First-principles data

Crystal	Space group	Method	Result
Li2PbRh2O6	C2/m, No. 12	r2SCAN shifted to the HSE06 gap	refractive index at 589 nm approximately along c* 2.18; n (E ∥ b, λ = 589 nm) 3.12; principal refractive index at 589 nm (3° from a) 3.14
C12H10CuIN4	P-1, No. 2	r2SCAN+rVV10 shifted to the HSE06 gap	index of refraction at 589 nm for light polarized 63° from the c-axis 1.64; RI at 589 nm (vibration direction 38° from b) 2.01; principal refractive index at 589 nm (25° from a) 2.06
LiCuPtO4	Imma, No. 74	r2SCAN shifted to the HSE06 gap	na(589 nm) 3.03; n (E ∥ b, λ = 589 nm) 2.75; refractive index at 589 nm for light polarized along c 2.90
scandium sesquiselenide	P-3m1, No. 164	r2SCAN+rVV10 shifted to the HSE06 gap	ordinary-ray index of refraction at a wavelength of 589 nm 3.16; refractive index at 589 nm for light polarized along c 2.79
KLiTlF5	C2/c, No. 15	r2SCAN shifted to the HSE06 gap	index of refraction at 589 nm for light polarized 7° from the c-axis 1.46; n (E ∥ b, λ = 589 nm) 1.48; refractive index at 589 nm nearly normal to the bc plane 1.48
ordered Zr0.5Ti0.5PtSn	Pm, No. 6	r2SCAN shifted to the HSE06 gap	index of refraction at 589 nm for light polarized 41° from the c-axis 6.13; principal refractive index at 589 nm (22° from a) 6.24; n (E ∥ b, λ = 589 nm) 6.26
NiGaAlO4	Imma	r2SCAN+U shifted to the HSE06 gap	na(589 nm) 1.90; n (E ∥ b, λ = 589 nm) 1.89; refractive index at 589 nm for light polarized along c 1.89
Rb2BePo2	Ibam	r2SCAN+rVV10 shifted to the HSE06 gap	na(589 nm) 2.47; n (E ∥ b, λ = 589 nm) 2.51; refractive index at 589 nm for light polarized along c 2.62